[DFT (r2SCAN)] CaLa₂Rh₄Sb₃ [P4̄m2, No. 115]: number of electrons in occupied 5s states per Sb atom = 1.5, normalized first moment of the occupied Sb 5s projected density of states about EF = -10.16 eV, number of electrons in occupied 5p states per Sb atom = 3.5, normalized first moment of the occupied Sb 5p projected density of states about EF = -3.65 eV
[DFT (r2SCAN)] Y₄C₂BiSb [P6̄m2, No. 187]: number of electrons in occupied 4d states per Y atom = 1.9, number of electrons in occupied 2p states per C atom = 3.4, normalized first moment of the occupied C 2p projected density of states about EF = -1.77 eV, number of electrons in occupied 6s states per Bi atom = 1.7, normalized first moment of the occupied Bi 6s projected density of states about EF = -11.03 eV, number of electrons in occupied 6p states per Bi atom = 3.5